First-principles data

| Crystal | Symmetry | Functional | Result |
|---|---|---|---|
| La2Ru2Si | C2/c | r2SCAN | reflectance at 450 nm 54 %; reflectance at 550 nm 55 %; reflectance at 633 nm 54 %; reflectance at 650 nm 54 % |
| CoPd5Se12 | C2/m, No. 12 | r2SCAN+rVV10 | average volume per atom 20.5 Å3/atom |
| K2PuAs2O6 | C2/m | r2SCAN | local magnetic moment on Pu 3.55 μ_B |
| Ra2Au | Pnnm, No. 58 | r2SCAN | average volume per atom 53.4 Å3/atom |
| Ti5MoRh4 | P4/mmm, No. 123 | r2SCAN | ε″ (interband, 0.5 eV) 69; ε″ (interband, 0.75 eV) 47; ε″ (interband, 1 eV) 36; ε″ (interband, 1.25 eV) 34; ε″ (interband, 1.5 eV) 30; ε″ (interband, 2 eV) 21 |
| C10H8CdCl2N2 | C2/c | r2SCAN+rVV10 | Bader volume averaged over N sites 13.8 Å3; Bader volume averaged over H sites 6.4 Å3; Bader volume averaged over Cd sites 15.9 Å3; Bader volume averaged over C sites 10.0 Å3; Bader volume averaged over Cl sites 32.5 Å3 |
| KTl2NpF8 | I-4m2, No. 119 | r2SCAN+U | saturation magnetic polarisation Js 0.11 T |
| K2BiAlTe4 | I-42m, No. 121 | r2SCAN+rVV10 | formation energy relative to the convex hull 60 meV/atom; cohesive energy per atom 3.05 eV/atom; volumetric mass density 4.97 g cm⁻³; heat of formation with spin-orbit effects included -0.755 eV/atom |
| SrNiIrCu | R3m, No. 160 | r2SCAN | shear modulus of elasticity 37.4 GPa; Young's modulus 98.7 GPa; Poisson's ratio 0.32; volumetric mass density 8.56 g cm⁻³; bulk modulus 84.4 GPa; AU 4.9 |
| BaAg4Al9 | I4/mcm | r2SCAN | unscreened plasma energy of the conduction electrons 4.37 eV; lowest bare plasma energy over all polarisations 3.91 eV; lowest plasmon energy 12.97 eV; LSPR quality factor −ε′/ε″ (λ = 633 nm) 0.54; solar absorptance at zero transmittance 27 %; T_lum (film thickness 10 nm) 17 % |
| Y3AgGa2 | P-3m1 | r2SCAN | ε″ (interband, 0.5 eV) 56; ε″ (interband, 0.75 eV) 23; ε″ (interband, 1 eV) 16; ε″ (interband, 1.25 eV) 21; ε″ (interband, 1.5 eV) 27; ε″ (interband, 2 eV) 22 |
| K2LiSbS4 | I-42m, No. 121 | r2SCAN+rVV10 shifted to the HSE06 gap | photon energy hν at the 1 per micron onset of direct absorption 3.64 eV; theoretical E_onset − Eg 0.14 eV; photon energy hν at the 10 per micron onset of direct absorption 3.82 eV; direct absorption coefficient at 589 nm 0.00 per μm; limiting efficiency of a 0.5-micrometre-thick solar cell based on the direct absorption spectrum 0.8 % |